First-principles data

formula; space group; case; theory; result
lanthanum scandium sulfide (LaSc3S4); Pm-3m; +0.75% biaxial strain in the (001) plane; HSE06; atomic volume 20 Å³/atom
ordered In0.5Ga0.25Al0.25Sb0.5As0.5; P1; -; HSE06; average distance d_avg from Sb to the 4 nearest atoms 2.735 angstrom